Task: estimate the DFT-r2SCAN result for the V_Ru–C complex in RuO$_{2}$ (ruthenium oxide) (space group P4$_{2}$/mnm) (C coordinated by 3 O) (remark: not checked against measurements; run without spin, though r2SCAN would give the crystal moments).
Answer: binding energy of interstitial carbon to the vacancy excluding ZPE (positive for attraction) 4.23 eV and vacancy trapping energy of interstitial carbon with zero-point correction (positive when trapping is favorable) 4.21 eV

Q: What does DFT-r2SCAN give for La on Al's site in NbAl3 (space group I4/mmm) (the lowest of the inequivalent sites, rich limits set by the pure elements or spontaneous vacancies, ignoring other compounds) (remark: not checked against measurements)?
A: The defect formation energy of dissolved La, Nb-rich chemical potentials, bulk La reference is 2.80 eV and the defect formation energy of dissolved La, Al-rich chemical potentials, bulk La reference is 3.45 eV.

Q: What does rev-vdW-DF2 give for Mn in place of one Ti atom 0.2 Å below the TiN(100) surface?
A: The maximum atomic displacement d$_{max}$ in the host is 0.06 Å.

Q: What does DFT-r2SCAN give for the B–vacancy complex (B$_{Si}$–V$_{N}$) in beta-Si$_{3}$N$_{4}$ (3-fold Si-coordinated N site, mean distance 1.73 Å, total magnetic moment 1 μB for q = -1 and 0 μB for q = -2) (remark: one charge is never the lowest (negative U); the pair isn't bound at some charges; the carrier changes its orbital on the way; one vibration describes it poorly; such barriers missed their lab check, and real ones can be far lower)?
A: The electron capture barrier E$_{b}$ (classical, CCD, initial charge state q = -1) is 0.42 eV, the Marcus barrier for electron capture in charge state -1 is 0.07 eV, the classical hole capture barrier at charge -2 from the configuration coordinate diagram is 2.29 eV and the Marcus barrier for hole capture in charge state -2 is 0.60 eV.